* intermetallic Au₂In₆Sn in P-3m1, P3m1 ordering, 33% unlike pairs: DFT-LDA (remark: doubtful: it includes the strain energy of another functional's geometry) energy relative to the P-3m1 order with 33% unlike pairs -0.244 meV/atom